Task: estimate the r2SCAN result for B_i at the Lomer dislocation in silicon (Fd3̄m) (Burgers vector 1/2⟨110⟩, line along ⟨110⟩, glide plane (001), core structure: 5/7 ring, one defect per 15.4 Å of line) (remark: the crystal between the cell's cores is strongly sheared).
Answer: shortest interatomic distance from B in the bulk crystal (charge state +1) 2.02 Å and Löwdin partial charge of B in the bulk for the +1 charge state -0.68 e

Task: estimate the r2SCAN result for interstitial H atom in a symmetric Mo(110)/amorphous Al₂O₃/Mo(110) structure (5.9 Å from the electrode's outer plane at interface 1, in the amorphous Al2O3, 8.9×10¹³ per cm²) (remark: one site in one model; only one void was searched; not checked against measurements).
Answer: E_f at the electrode's EF (H₂ molecule reference) 0.53 eV

Task: estimate the PBE0-D3(BJ)//ωB97X-D3(BJ) result for the gas-phase dissociative ionization e⁻ + GaHFCl → GaHCl⁺ + F + 2 e⁻ (remark: not checked against measurements).
Answer: thermochemical threshold at 0 K 12.84 eV

Task: estimate the r²SCAN+rVV10//rev-vdW-DF2 result for the decomposition of adsorbed BOC(CH₃)(CHC(CH₃)(O)) to adsorbed acetylacetonate and adsorbed atomic boron on the (110) surface of molybdenum (acac: acetylacetonate) (remark: not checked against measurements).
Answer: ΔE_rxn (species adsorbed separately) -0.43 eV